{"compound": "Sn5Pt2", "space_group": "#166", "method": "r2SCAN meta-GGA", "current spin polarisation (positive for majority spin) [%]": 0.00, "lowest intraband plasma frequency over all polarization directions [eV]": 4.79, "ωp (maximum over directions) [eV]": 5.34, "ρλ figure of merit [10⁻¹⁶ Ω m²]": 16.4, "ρ × λ (best axis) [10⁻¹⁶ Ω m²]": 14.8, "resistivity scaling figure of merit ρ0 × λ (worst axis) [10⁻¹⁶ Ω m²]": 17.3}
{"compound": "orthorhombic SnTi3", "method": "r2SCAN meta-GGA", "current spin polarisation (positive for majority spin) [%]": 0.00, "lowest intraband plasma frequency over all polarization directions [eV]": 1.34, "ωp (maximum over directions) [eV]": 1.98, "ρλ figure of merit [10⁻¹⁶ Ω m²]": 34.2, "ρ × λ (best axis) [10⁻¹⁶ Ω m²]": 27.1, "resistivity scaling figure of merit ρ0 × λ (worst axis) [10⁻¹⁶ Ω m²]": 56.5}
{"compound": "NiNdGe3", "space_group": "#65", "method": "r2SCAN meta-GGA", "current spin polarisation (positive for majority spin) [%]": 0.00, "lowest intraband plasma frequency over all polarization directions [eV]": 2.42, "ωp (maximum over directions) [eV]": 4.56, "ρλ figure of merit [10⁻¹⁶ Ω m²]": 22.4, "ρ × λ (best axis) [10⁻¹⁶ Ω m²]": 16.7, "resistivity scaling figure of merit ρ0 × λ (worst axis) [10⁻¹⁶ Ω m²]": 54.8}
{"compound": "Sn3CoTc2Pa3", "space_group": "#189", "method": "r2SCAN meta-GGA", "current spin polarisation (positive for majority spin) [%]": 0.00, "lowest intraband plasma frequency over all polarization directions [eV]": 1.58, "ωp (maximum over directions) [eV]": 2.80, "ρλ figure of merit [10⁻¹⁶ Ω m²]": 32.4, "ρ × λ (best axis) [10⁻¹⁶ Ω m²]": 21.0, "resistivity scaling figure of merit ρ0 × λ (worst axis) [10⁻¹⁶ Ω m²]": 44.6}
{"compound": "ZrHf3N4", "space_group": "#194", "method": "r2SCAN meta-GGA", "current spin polarisation (positive for majority spin) [%]": 0.00, "lowest intraband plasma frequency over all polarization directions [eV]": 3.80, "ωp (maximum over directions) [eV]": 4.24, "ρλ figure of merit [10⁻¹⁶ Ω m²]": 20.3, "ρ × λ (best axis) [10⁻¹⁶ Ω m²]": 19.6, "resistivity scaling figure of merit ρ0 × λ (worst axis) [10⁻¹⁶ Ω m²]": 20.6}
{"compound": "Sn6NiTm2", "space_group": "#65", "method": "r2SCAN meta-GGA", "current spin polarisation (positive for majority spin) [%]": 0.00, "lowest intraband plasma frequency over all polarization directions [eV]": 2.76, "ωp (maximum over directions) [eV]": 5.58, "ρλ figure of merit [10⁻¹⁶ Ω m²]": 19.3, "ρ × λ (best axis) [10⁻¹⁶ Ω m²]": 13.4, "resistivity scaling figure of merit ρ0 × λ (worst axis) [10⁻¹⁶ Ω m²]": 45.8}
{"compound": "Sn4As3Se", "space_group": "#139", "method": "r2SCAN meta-GGA", "current spin polarisation (positive for majority spin) [%]": 0.00, "lowest intraband plasma frequency over all polarization directions [eV]": 5.67, "ωp (maximum over directions) [eV]": 6.24, "ρλ figure of merit [10⁻¹⁶ Ω m²]": 15.6, "ρ × λ (best axis) [10⁻¹⁶ Ω m²]": 14.8, "resistivity scaling figure of merit ρ0 × λ (worst axis) [10⁻¹⁶ Ω m²]": 16.0}
{"compound": "Al3GaZn2", "space_group": "#164", "method": "r2SCAN meta-GGA", "current spin polarisation (positive for majority spin) [%]": 0.00, "lowest intraband plasma frequency over all polarization directions [eV]": 9.61, "ωp (maximum over directions) [eV]": 10.27, "ρλ figure of merit [10⁻¹⁶ Ω m²]": 6.8, "ρ × λ (best axis) [10⁻¹⁶ Ω m²]": 6.5, "resistivity scaling figure of merit ρ0 × λ (worst axis) [10⁻¹⁶ Ω m²]": 7.4}
{"compound": "ZnV2C MAX phase", "method": "r2SCAN meta-GGA", "current spin polarisation (positive for majority spin) [%]": 0.00, "lowest intraband plasma frequency over all polarization directions [eV]": 2.16, "ωp (maximum over directions) [eV]": 2.24, "ρλ figure of merit [10⁻¹⁶ Ω m²]": 25.2, "ρ × λ (best axis) [10⁻¹⁶ Ω m²]": 24.0, "resistivity scaling figure of merit ρ0 × λ (worst axis) [10⁻¹⁶ Ω m²]": 28.2}
{"compound": "Cu2Te", "space_group": "#12", "method": "r2SCAN meta-GGA", "current spin polarisation (positive for majority spin) [%]": 0.00, "lowest intraband plasma frequency over all polarization directions [eV]": 1.60, "ωp (maximum over directions) [eV]": 4.21, "ρλ figure of merit [10⁻¹⁶ Ω m²]": 29.7, "ρ × λ (best axis) [10⁻¹⁶ Ω m²]": 17.7, "resistivity scaling figure of merit ρ0 × λ (worst axis) [10⁻¹⁶ Ω m²]": 101.5}
{"compound": "BaAcC4", "space_group": "C2/m", "method": "r2SCAN meta-GGA", "current spin polarisation (positive for majority spin) [%]": 0.00, "lowest intraband plasma frequency over all polarization directions [eV]": 2.73, "ωp (maximum over directions) [eV]": 4.04, "ρλ figure of merit [10⁻¹⁶ Ω m²]": 29.7, "ρ × λ (best axis) [10⁻¹⁶ Ω m²]": 24.2, "resistivity scaling figure of merit ρ0 × λ (worst axis) [10⁻¹⁶ Ω m²]": 44.3}
{"compound": "Ta3CsTe3", "space_group": "#176", "method": "r2SCAN meta-GGA", "current spin polarisation (positive for majority spin) [%]": 0.00, "lowest intraband plasma frequency over all polarization directions [eV]": 0.96, "ħω_p,max (r2SCAN) [eV]": 3.64, "ρλ figure of merit [10⁻¹⁶ Ω m²]": 27.9, "ρ × λ (best axis) [10⁻¹⁶ Ω m²]": 11.3, "resistivity scaling figure of merit ρ0 × λ (worst axis) [10⁻¹⁶ Ω m²]": 104.8}